Simulation summary

When an In atom (neighbours O at 2.07, 2.08, 2.14, 2.28 and 2.29 Å; nearest metal In at 3.04 Å; 2.19 Å from the defect) at an O vacancy (charge +1; the missing O was bonded to 4 In; nearest metals In at 2.1 Å, In at 2.2 Å, In at 2.4 Å, In at 2.5 Å and Ga at 3.4 Å) in amorphous In-Ga oxide (In:Ga = 2:1) is calculated with r2SCAN (remark: not checked against measurements; a learned potential made the glass; it may ionize in a larger cell; this method's Ga and In couplings were 30 to 70% too small in two measured radicals; the isotropic part lacks core polarization; this form is never the stable one in HSE06), the isotropic part of the ¹¹⁵In hyperfine tensor is 677 MHz, the principal value of A(¹¹⁵In) with the smallest magnitude is 657 MHz, the intermediate-magnitude principal value of the ¹¹⁵In hyperfine tensor is 659 MHz and the ¹¹⁵In hyperfine coupling tensor principal component (largest in magnitude) is 714 MHz.

When an In atom (neighbours O at 2.14, 2.14, 2.16, 2.18 and 2.24 Å; nearest metal Zn at 3.08 Å; 2.29 Å from the defect) at an O vacancy (charge +1; the missing O was bonded to 2 In, 1 Ga and 1 Zn; nearest metals Ga at 1.9 Å, Zn at 2.0 Å, In at 2.2 Å, In at 2.3 Å and Ga at 3.7 Å) in a-InGaZnO₄ cooled at a rate of 270 × 10¹² K/s is calculated with LAK on r²SCAN geometries (remark: not checked against measurements; a learned potential made the glass; it may ionize in a larger cell; the isotropic part lacks core polarization; this form is never the stable one in HSE06), the isotropic part of the ¹¹⁵In hyperfine tensor is 744 MHz, the principal value of A(¹¹⁵In) with the smallest magnitude is 731 MHz, the intermediate-magnitude principal value of the ¹¹⁵In hyperfine tensor is 733 MHz and the ¹¹⁵In hyperfine coupling tensor principal component (largest in magnitude) is 769 MHz.

We ran r2SCAN on an In atom (neighbours O at 2.04, 2.14 and 2.17 Å; nearest metal In at 3.27 Å; 1.9 Å from the defect) with the most spin in its sphere at an O vacancy (charge +1; the missing O was bonded to 4 In; nearest metals In at 1.9 Å, In at 2.2 Å, In at 2.2 Å, In at 2.7 Å and In at 4.0 Å) in amorphous In2O3 (remark: not checked against measurements; a learned potential made the glass; it may ionize in a larger cell; this method's Ga and In couplings were 30 to 70% too small in two measured radicals; the isotropic part lacks core polarization; this form is never the stable one in HSE06) and found that its isotropic part of the ¹¹⁵In hyperfine tensor is 3465 MHz, its principal value of A(¹¹⁵In) with the smallest magnitude is 3382 MHz, its intermediate-magnitude principal value of the ¹¹⁵In hyperfine tensor is 3387 MHz and its ¹¹⁵In hyperfine coupling tensor principal component (largest in magnitude) is 3625 MHz.

We ran HSE06 on r²SCAN geometries on an In atom (neighbours O at 2.08, 2.13, 2.15, 2.15, 2.26 and 2.37 Å; nearest metal Zn at 3.03 Å; 3.13 Å from the defect) at interstitial H (charge 0; as H on metal; nearest metals Zn at 1.7 Å, In at 2.5 Å, Zn at 3.1 Å, In at 3.1 Å and In at 3.3 Å) in a-InGaZnO (In:Ga:Zn = 5:1:6) (remark: a learned potential made the glass; the structure isn't a minimum in HSE06; this method's Ga and In couplings were 30 to 70% too small in two measured radicals; the isotropic part lacks core polarization; this form is never the stable one in HSE06) and found that its isotropic part of the ¹¹⁵In hyperfine tensor is -44.6 MHz, its principal value of A(¹¹⁵In) with the smallest magnitude is -43.6 MHz, its intermediate-magnitude principal value of the ¹¹⁵In hyperfine tensor is -44.0 MHz and its ¹¹⁵In hyperfine coupling tensor principal component (largest in magnitude) is -46.3 MHz.

We ran HSE06 on r²SCAN geometries on an In atom (neighbours O at 2.04, 2.12, 2.16, 2.19 and 2.20 Å; nearest metal Zn at 3.03 Å; 3.57 Å from the defect) at an O vacancy holding two H (charge +1; as two H on metals; the missing O was bonded to 2 In and 2 Zn; nearest metals Zn at 1.9 Å, In at 2.1 Å, In at 2.3 Å, Zn at 3.0 Å and Zn at 3.4 Å) in amorphous InZnO_x (In/Zn = 1/2) (remark: a learned potential made the glass; this method's Ga and In couplings were 30 to 70% too small in two measured radicals; the isotropic part lacks core polarization; this form is never the stable one in HSE06) and found that its isotropic part of the ¹¹⁵In hyperfine tensor is -36.9 MHz, its principal value of A(¹¹⁵In) with the smallest magnitude is -36.3 MHz, its intermediate-magnitude principal value of the ¹¹⁵In hyperfine tensor is -37.0 MHz and its ¹¹⁵In hyperfine coupling tensor principal component (largest in magnitude) is -37.3 MHz.

We ran LAK on r²SCAN geometries on an In atom (neighbours O at 2.03, 2.11, 2.13 and 2.18 Å; nearest metal In at 3.23 Å; 2.34 Å from the defect) at an O vacancy (charge +1; the missing O was bonded to 3 In; nearest metals In at 2.0 Å, In at 2.0 Å, In at 2.3 Å, Zn at 3.4 Å and Zn at 3.5 Å) in amorphous In-Zn oxide (In:Zn = 5:1) (remark: not checked against measurements; a learned potential made the glass; it may ionize in a larger cell; the isotropic part lacks core polarization; this form is never the stable one in HSE06) and found that its isotropic part of the ¹¹⁵In hyperfine tensor is 341 MHz, its principal value of A(¹¹⁵In) with the smallest magnitude is 331 MHz, its intermediate-magnitude principal value of the ¹¹⁵In hyperfine tensor is 332 MHz and its ¹¹⁵In hyperfine coupling tensor principal component (largest in magnitude) is 360 MHz.

When an In atom (neighbours O at 2.04, 2.10, 2.11 and 2.19 Å; H at 1.85 Å; nearest metal Zn at 2.91 Å; 1.85 Å from the defect) at interstitial H (charge 0; as H on metal; nearest metals Zn at 1.7 Å, In at 1.8 Å, Zn at 2.7 Å, Ga at 3.3 Å and In at 3.4 Å) in a-InGaZnO (In:Ga:Zn = 1:1:2) is calculated with HSE06 on r²SCAN geometries (remark: a learned potential made the glass; the structure isn't a minimum in HSE06; this method's Ga and In couplings were 30 to 70% too small in two measured radicals; the isotropic part lacks core polarization; this form is never the stable one in HSE06), the isotropic part of the ¹¹⁵In hyperfine tensor is -246 MHz, the principal value of A(¹¹⁵In) with the smallest magnitude is -204 MHz, the intermediate-magnitude principal value of the ¹¹⁵In hyperfine tensor is -263 MHz and the ¹¹⁵In hyperfine coupling tensor principal component (largest in magnitude) is -271 MHz.

When an In atom (neighbours O at 2.10, 2.12, 2.13, 2.25 and 2.27 Å; nearest metal Ga at 3.09 Å; 4.74 Å from the defect) at an O vacancy (charge +1; the missing O was bonded to 1 In, 1 Ga and 1 Zn; nearest metals In at 1.9 Å, Zn at 2.3 Å, Ga at 2.6 Å, In at 3.0 Å and In at 3.2 Å) in a-InGaZnO (In:Ga:Zn = 2:3:1) is calculated with r2SCAN (remark: not checked against measurements; a learned potential made the glass; this method's Ga and In couplings were 30 to 70% too small in two measured radicals; the isotropic part lacks core polarization; this form is never the stable one in HSE06), the isotropic part of the ¹¹⁵In hyperfine tensor is 83.5 MHz, the principal value of A(¹¹⁵In) with the smallest magnitude is 82.2 MHz, the intermediate-magnitude principal value of the ¹¹⁵In hyperfine tensor is 82.3 MHz and the ¹¹⁵In hyperfine coupling tensor principal component (largest in magnitude) is 86.1 MHz.

We ran LAK on r²SCAN geometries on an In atom (neighbours O at 2.08, 2.09, 2.24 and 2.37 Å; nearest metal Ga at 3.11 Å; 1.89 Å from the defect) with the most spin in its sphere at an O vacancy (charge +1; the missing O was bonded to 3 In and 1 Ga; nearest metals In at 1.9 Å, Ga at 2.0 Å, In at 2.7 Å, In at 2.7 Å and In at 3.6 Å) in amorphous In-Ga-Zn oxide (In:Ga:Zn = 3:1:1) (remark: not checked against measurements; a learned potential made the glass; the isotropic part lacks core polarization; this form is never the stable one in HSE06) and found that its isotropic part of the ¹¹⁵In hyperfine tensor is 2282 MHz, its principal value of A(¹¹⁵In) with the smallest magnitude is 2203 MHz, its intermediate-magnitude principal value of the ¹¹⁵In hyperfine tensor is 2209 MHz and its ¹¹⁵In hyperfine coupling tensor principal component (largest in magnitude) is 2434 MHz.

We ran r2SCAN on an In atom (neighbours O at 2.05, 2.14, 2.15, 2.15 and 2.31 Å; nearest metal In at 3.20 Å; 2.2 Å from the defect) at an O vacancy (charge +1; the missing O was bonded to 3 In; nearest metals In at 2.0 Å, In at 2.0 Å, In at 2.2 Å, Ga at 3.5 Å and Zn at 3.7 Å) in a-InGaZnO (In:Ga:Zn = 3:1:2) (remark: not checked against measurements; a learned potential made the glass; this method's Ga and In couplings were 30 to 70% too small in two measured radicals; the isotropic part lacks core polarization; this form is never the stable one in HSE06) and found that its isotropic part of the ¹¹⁵In hyperfine tensor is 382 MHz, its principal value of A(¹¹⁵In) with the smallest magnitude is 366 MHz, its intermediate-magnitude principal value of the ¹¹⁵In hyperfine tensor is 369 MHz and its ¹¹⁵In hyperfine coupling tensor principal component (largest in magnitude) is 412 MHz.

When an In atom (neighbours O at 2.08, 2.09, 2.10, 2.22 and 2.38 Å; nearest metal Ga at 2.92 Å; 2.24 Å from the defect) at an O vacancy (charge +1; the missing O was bonded to 2 In and 2 Ga; nearest metals Ga at 2.1 Å, In at 2.2 Å, In at 2.2 Å, Ga at 2.6 Å and Ga at 3.1 Å) in amorphous In-Ga oxide (In:Ga = 1:5) is calculated with HSE06 on r²SCAN geometries (remark: not checked against measurements; a learned potential made the glass; this method's Ga and In couplings were 30 to 70% too small in two measured radicals; the isotropic part lacks core polarization; this form is never the stable one in HSE06), the isotropic part of the ¹¹⁵In hyperfine tensor is 1344 MHz, the principal value of A(¹¹⁵In) with the smallest magnitude is 1295 MHz, the intermediate-magnitude principal value of the ¹¹⁵In hyperfine tensor is 1300 MHz and the ¹¹⁵In hyperfine coupling tensor principal component (largest in magnitude) is 1437 MHz.

We ran HSE06 on r²SCAN geometries on an In atom (neighbours O at 2.12, 2.12, 2.18, 2.19 and 2.23 Å; nearest metal Ga at 3.30 Å; 5.07 Å from the defect) at an O vacancy (charge +1; the missing O was bonded to 4 In; nearest metals In at 2.0 Å, In at 2.2 Å, In at 2.3 Å, In at 3.0 Å and Ga at 3.2 Å) in amorphous InGaO_x (In/Ga = 3/1) (remark: not checked against measurements; a learned potential made the glass; it may ionize in a larger cell; this method's Ga and In couplings were 30 to 70% too small in two measured radicals; the isotropic part lacks core polarization; this form is never the stable one in HSE06) and found that its isotropic part of the ¹¹⁵In hyperfine tensor is 138 MHz, its principal value of A(¹¹⁵In) with the smallest magnitude is 138 MHz, its intermediate-magnitude principal value of the ¹¹⁵In hyperfine tensor is 138 MHz and its ¹¹⁵In hyperfine coupling tensor principal component (largest in magnitude) is 139 MHz.

We ran r2SCAN on an In atom (neighbours O at 2.06, 2.07, 2.11 and 2.20 Å; nearest metal Zn at 3.11 Å; 2.26 Å from the defect) at an O vacancy (charge +1; the missing O was bonded to 2 In and 1 Ga; nearest metals In at 1.6 Å, In at 2.3 Å, Ga at 2.8 Å, Zn at 3.3 Å and Ga at 3.4 Å) in amorphous In-Ga-Zn oxide (In:Ga:Zn = 1:3:2) (remark: not checked against measurements; a learned potential made the glass; this method's Ga and In couplings were 30 to 70% too small in two measured radicals; the isotropic part lacks core polarization; this form is never the stable one in HSE06) and found that its isotropic part of the ¹¹⁵In hyperfine tensor is 422 MHz, its principal value of A(¹¹⁵In) with the smallest magnitude is 389 MHz, its intermediate-magnitude principal value of the ¹¹⁵In hyperfine tensor is 392 MHz and its ¹¹⁵In hyperfine coupling tensor principal component (largest in magnitude) is 486 MHz.

When an In atom (neighbours O at 2.07, 2.10 and 2.14 Å; nearest metal Zn at 2.90 Å; 1.77 Å from the defect) with the most spin in its sphere at an O vacancy (charge +1; the missing O was bonded to 2 In and 2 Zn; nearest metals In at 1.8 Å, Zn at 2.3 Å, Zn at 2.6 Å, In at 2.6 Å and Zn at 3.3 Å) in amorphous InZnO_x (In/Zn = 2/1) is calculated with r2SCAN (remark: not checked against measurements; a learned potential made the glass; it may ionize in a larger cell; this method's Ga and In couplings were 30 to 70% too small in two measured radicals; the isotropic part lacks core polarization; this form is never the stable one in HSE06), the isotropic part of the ¹¹⁵In hyperfine tensor is 4116 MHz, the principal value of A(¹¹⁵In) with the smallest magnitude is 4033 MHz, the intermediate-magnitude principal value of the ¹¹⁵In hyperfine tensor is 4037 MHz and the ¹¹⁵In hyperfine coupling tensor principal component (largest in magnitude) is 4277 MHz.

When an In atom (neighbours O at 2.10, 2.11, 2.13, 2.26, 2.31 and 2.34 Å; nearest metal Ga at 3.09 Å; 4.88 Å from the defect) at an O vacancy (charge +1; the missing O was bonded to 3 Ga; nearest metals Ga at 1.9 Å, Ga at 2.0 Å, Ga at 2.5 Å, In at 3.2 Å and Ga at 3.3 Å) in amorphous InGaO_x (In/Ga = 1/2) is calculated with r2SCAN (remark: not checked against measurements; a learned potential made the glass; it may ionize in a larger cell; this method's Ga and In couplings were 30 to 70% too small in two measured radicals; the isotropic part lacks core polarization; this form is never the stable one in HSE06), the isotropic part of the ¹¹⁵In hyperfine tensor is 104 MHz, the principal value of A(¹¹⁵In) with the smallest magnitude is 102 MHz, the intermediate-magnitude principal value of the ¹¹⁵In hyperfine tensor is 103 MHz and the ¹¹⁵In hyperfine coupling tensor principal component (largest in magnitude) is 106 MHz.

When an In atom (neighbours O at 2.08, 2.09, 2.13, 2.14, 2.33 and 2.64 Å; nearest metal Ga at 3.02 Å; 4.97 Å from the defect) at an O vacancy (charge +1; the missing O was bonded to 1 In and 2 Zn; nearest metals Zn at 1.6 Å, In at 2.0 Å, Zn at 2.5 Å, Zn at 3.3 Å and Zn at 3.4 Å) in a-InGaZnO (In:Ga:Zn = 2:1:3) is calculated with r2SCAN (remark: not checked against measurements; a learned potential made the glass; the structure isn't a minimum in HSE06; it may ionize in a larger cell; this method's Ga and In couplings were 30 to 70% too small in two measured radicals; the isotropic part lacks core polarization; this form is never the stable one in HSE06), the isotropic part of the ¹¹⁵In hyperfine tensor is 92.4 MHz, the principal value of A(¹¹⁵In) with the smallest magnitude is 90.1 MHz, the intermediate-magnitude principal value of the ¹¹⁵In hyperfine tensor is 90.6 MHz and the ¹¹⁵In hyperfine coupling tensor principal component (largest in magnitude) is 96.5 MHz.

When an In atom (neighbours O at 2.09, 2.11, 2.13, 2.16 and 2.19 Å; nearest metal Zn at 3.03 Å; 4.77 Å from the defect) at an O vacancy (charge +1; the missing O was bonded to 2 Ga and 1 Zn; nearest metals Ga at 1.7 Å, Zn at 2.0 Å, Ga at 2.3 Å, Zn at 3.0 Å and In at 3.1 Å) in a-InGaZnO (In:Ga:Zn = 2:1:2) is calculated with HSE06 on r²SCAN geometries (remark: not checked against measurements; a learned potential made the glass; it may ionize in a larger cell; this method's Ga and In couplings were 30 to 70% too small in two measured radicals; the isotropic part lacks core polarization; this form is never the stable one in HSE06), the isotropic part of the ¹¹⁵In hyperfine tensor is 195 MHz, the principal value of A(¹¹⁵In) with the smallest magnitude is 191 MHz, the intermediate-magnitude principal value of the ¹¹⁵In hyperfine tensor is 191 MHz and the ¹¹⁵In hyperfine coupling tensor principal component (largest in magnitude) is 204 MHz.

We ran r2SCAN on an In atom (neighbours O at 2.03, 2.11, 2.14, 2.20 and 2.36 Å; nearest metal Ga at 3.15 Å; 2.75 Å from the defect) at an O vacancy (charge +1; the missing O was bonded to 3 In; nearest metals In at 2.0 Å, In at 2.2 Å, In at 2.8 Å, Ga at 3.3 Å and Ga at 3.9 Å) in amorphous In-Ga-Zn oxide (In:Ga:Zn = 1:2:1) (remark: not checked against measurements; a learned potential made the glass; this method's Ga and In couplings were 30 to 70% too small in two measured radicals; the isotropic part lacks core polarization; this form is never the stable one in HSE06) and found that its isotropic part of the ¹¹⁵In hyperfine tensor is 120 MHz, its principal value of A(¹¹⁵In) with the smallest magnitude is 119 MHz, its intermediate-magnitude principal value of the ¹¹⁵In hyperfine tensor is 120 MHz and its ¹¹⁵In hyperfine coupling tensor principal component (largest in magnitude) is 122 MHz.

We ran LAK on r²SCAN geometries on an In atom (neighbours O at 2.16, 2.16, 2.20, 2.22, 2.23 and 2.31 Å; nearest metal Zn at 3.05 Å; 5.56 Å from the defect) at an O vacancy (charge +1; the missing O was bonded to 4 Zn; nearest metals Zn at 2.0 Å, Zn at 2.1 Å, Zn at 2.2 Å, Zn at 3.2 Å and Zn at 3.3 Å) in a-InGaZnO (In:Ga:Zn = 1:1:4) (remark: not checked against measurements; a learned potential made the glass; the isotropic part lacks core polarization; this form is never the stable one in HSE06) and found that its isotropic part of the ¹¹⁵In hyperfine tensor is 72.5 MHz, its principal value of A(¹¹⁵In) with the smallest magnitude is 70.4 MHz, its intermediate-magnitude principal value of the ¹¹⁵In hyperfine tensor is 70.6 MHz and its ¹¹⁵In hyperfine coupling tensor principal component (largest in magnitude) is 76.6 MHz.

When an In atom (neighbours O at 2.07, 2.13, 2.14, 2.31, 2.40 and 2.44 Å; nearest metal In at 3.11 Å; 4.79 Å from the defect) at an O vacancy (charge +1; the missing O was bonded to 3 In; nearest metals In at 2.0 Å, In at 2.0 Å, In at 2.4 Å, Ga at 3.2 Å and In at 3.5 Å) in amorphous InGaO_x (In/Ga = 1/1) is calculated with LAK on r²SCAN geometries (remark: not checked against measurements; a learned potential made the glass; the isotropic part lacks core polarization; this form is never the stable one in HSE06), the isotropic part of the ¹¹⁵In hyperfine tensor is 101 MHz, the principal value of A(¹¹⁵In) with the smallest magnitude is 96.0 MHz, the intermediate-magnitude principal value of the ¹¹⁵In hyperfine tensor is 97.0 MHz and the ¹¹⁵In hyperfine coupling tensor principal component (largest in magnitude) is 110 MHz.

When an In atom (neighbours O at 2.03, 2.05, 2.17, 2.21, 2.32 and 2.47 Å; nearest metal In at 3.07 Å; 4.85 Å from the defect) at an O vacancy holding two H (charge +1; as H2; the missing O was bonded to 2 In, 1 Ga and 1 Zn; nearest metals Ga at 2.0 Å, Zn at 2.6 Å, In at 2.8 Å, In at 3.1 Å and In at 3.6 Å) in amorphous In-Ga-Zn oxide (In:Ga:Zn = 3:2:1) is calculated with HSE06 on r²SCAN geometries (remark: not checked against measurements; a learned potential made the glass; it may ionize in a larger cell; this method's Ga and In couplings were 30 to 70% too small in two measured radicals; the isotropic part lacks core polarization; this form is never the stable one in HSE06), the isotropic part of the ¹¹⁵In hyperfine tensor is 184 MHz, the principal value of A(¹¹⁵In) with the smallest magnitude is 182 MHz, the intermediate-magnitude principal value of the ¹¹⁵In hyperfine tensor is 182 MHz and the ¹¹⁵In hyperfine coupling tensor principal component (largest in magnitude) is 189 MHz.

When an In atom (neighbours O at 2.13, 2.20, 2.21, 2.23, 2.23 and 2.25 Å; nearest metal Zn at 3.08 Å; 4.31 Å from the defect) at interstitial H (charge 0; as H on metal; nearest metals Zn at 1.7 Å, In at 2.5 Å, Ga at 2.6 Å, In at 2.7 Å and In at 2.7 Å) in a-InGaZnO (In:Ga:Zn = 2:1:1) is calculated with r2SCAN (remark: a learned potential made the glass; this method's Ga and In couplings were 30 to 70% too small in two measured radicals; the isotropic part lacks core polarization; this form is never the stable one in HSE06), the isotropic part of the ¹¹⁵In hyperfine tensor is -48.2 MHz, the principal value of A(¹¹⁵In) with the smallest magnitude is -45.5 MHz, the intermediate-magnitude principal value of the ¹¹⁵In hyperfine tensor is -49.1 MHz and the ¹¹⁵In hyperfine coupling tensor principal component (largest in magnitude) is -49.9 MHz.

When an In atom (neighbours O at 2.08, 2.10, 2.13, 2.17 and 2.21 Å; nearest metal In at 3.23 Å; 4.84 Å from the defect) at an O vacancy (charge +1; the missing O was bonded to 2 In and 1 Zn; nearest metals In at 2.0 Å, Zn at 2.1 Å, In at 2.3 Å, In at 3.1 Å and Zn at 3.8 Å) in amorphous InZnO_x (In/Zn = 1/1) is calculated with HSE06 on r²SCAN geometries (remark: not checked against measurements; a learned potential made the glass; it may ionize in a larger cell; this method's Ga and In couplings were 30 to 70% too small in two measured radicals; the isotropic part lacks core polarization; this form is never the stable one in HSE06), the isotropic part of the ¹¹⁵In hyperfine tensor is 61.0 MHz, the principal value of A(¹¹⁵In) with the smallest magnitude is 58.5 MHz, the intermediate-magnitude principal value of the ¹¹⁵In hyperfine tensor is 59.0 MHz and the ¹¹⁵In hyperfine coupling tensor principal component (largest in magnitude) is 65.6 MHz.

We ran r2SCAN on an In atom (neighbours O at 2.14, 2.15, 2.17, 2.19, 2.22 and 2.39 Å; nearest metal Ga at 3.04 Å; 4.05 Å from the defect) at an O vacancy holding two H (charge +1; as H2; the missing O was bonded to 1 In and 2 Ga; nearest metals Ga at 2.1 Å, In at 2.5 Å, Ga at 2.6 Å, Ga at 2.9 Å and Ga at 3.4 Å) in a-InGaZnO (In:Ga:Zn = 1:4:1) (remark: not checked against measurements; a learned potential made the glass; this method's Ga and In couplings were 30 to 70% too small in two measured radicals; the isotropic part lacks core polarization; this form is never the stable one in HSE06) and found that its isotropic part of the ¹¹⁵In hyperfine tensor is 59.4 MHz, its principal value of A(¹¹⁵In) with the smallest magnitude is 58.9 MHz, its intermediate-magnitude principal value of the ¹¹⁵In hyperfine tensor is 59.4 MHz and its ¹¹⁵In hyperfine coupling tensor principal component (largest in magnitude) is 59.8 MHz.